| compound | space group | case | functional | E_vac − E_CBM [eV] | measured |
|---|---|---|---|---|---|
| BaTa2O3(PO4)2(0001) surface | R-3m, No. 166 | half a layer of Ba termination above O, from the bulk band edges | r²SCAN | 1.94 | - |
| cubic BaSnO3(110) surface | - | half a layer of O termination above BaSnO, from the bulk band edges | HSE | 5.03 | BaSnO3 (Pm-3m): electron affinity = 3.91 eV |
| Ba6ZrS8 | Fm-3m | (100) surface, ending in S over Ba4S2, from the bulk band edges | HSE | 1.70 | - |
| calcium gallium niobium oxide (Ca4GaNbO8) | P2_1/c, No. 14 | (10-1) surface plane, NbO2 termination above Ca, from the bulk band edges | HSE | 2.15 | - |
| nowackiite (Cu6Zn3As4S12) | - | (11-20) surface plane, S termination above Cu and ZnS, from the bulk band edges | HSE | 4.08 | - |
| gamma-CuMoO4(01-1) surface | - | 3 O termination above O, from the bulk band edges | r²SCAN | 5.07 | - |
| BaBe(PO4)F(010) surface | Cc, No. 9 | O termination above O, from the bulk band edges | r²SCAN | 0.57 | - |
| RhSi3P3 | P21 | (100) surface, ending in Si over P, P, Si and Si, from the bulk band edges | r²SCAN | 4.10 | - |
| CoSb2S2O4F12(001) surface | P-1, No. 2 | F termination above F and O, from the bulk band edges | HSE | 4.75 | - |
| BaGeS3(10-1) surface | P2_1/c, No. 14 | BaS termination above S, from the bulk band edges | HSE | 2.12 | - |
| rhombohedral perovskite LaCrO3(10-11) surface | - | half a layer of LaO termination above O, from the bulk band edges | HSE | 0.53 | - |
| orthorhombic perovskite CsCaI3(010) surface | - | I termination above Ca, from the bulk band edges | r²SCAN+rVV10 | 2.02 | - |